DFT results

1. Li2BeGeSe4 (I-4): PET-OMAD-S (machine-learned potential) bulk modulus 40 GPa
2. BiCu4 (I4/m, no. 87): PBEsol+D3(BJ) density of states within about 0.2 eV of the Fermi level 0.311 states/eV per atom
3. SnHgCu2SeSTe2 (P1, no. 1): mBEEF (remark: doubtful: it includes the strain energy of another functional's geometry) energy of formation -0.24 eV per atom
4. Sc2In2AlN5 (R-3m), at 3 GPa: GGA-PBEsol (remark: without LO-TO splitting) top optical phonon 671 cm⁻¹
5. TiV2Si2C5 (P3m1): PET-MAD-S 1.6 (machine-learned potential) elastic constant C44 81.54 GPa, Poisson's ratio (Hill average) 0.272, longitudinal speed of sound in a polycrystal 9.358 km/s, transverse speed of sound in a polycrystal 5.235 km/s, elastic Debye temperature 772.9 K
6. Ga3PtSc2 (P3m1, no. 156): PET-MAD-S 1.6 (machine-learned potential) volume 18.0 Å³ per atom
7. Hf2LaBaO5 (P4/mmm, no. 123): r2SCAN meta-GGA density 8.732 g/cm³, mean distance to the nearest neighbour 2.260 Å, lattice constant a 4.169 Å, lattice constant c 7.805 Å, mean distance from the Hf site to its 5 nearest neighbours 2.095 Å
8. Au5SiP (P4/mmm, no. 123): DFT-LDA volume 17.1 Å³ per atom
9. SnHfO4 (C2/m, no. 12): HSE06+BSE refractive index at 589 nm with excitons 2.038
10. Ru2Si3 (ruthenium sesquisilicide) (P-3m1, no. 164): OFR2 density of states within about 0.2 eV of the Fermi level 0.525 states/eV per atom
11. Ti4Si2CN (P-3m1, no. 164): HSE06 hybrid DFT density of states within about 0.2 eV of the Fermi level 0.295 states/eV per atom
12. HgAu2SiS3Te (Cm, no. 8), +2.25% (001) biaxial strain, out-of-plane dimension fixed: SCAN+rVV10 energy relative to the unstrained cell 4.991 meV/atom, mean in-plane stress, positive in tension 1.405 GPa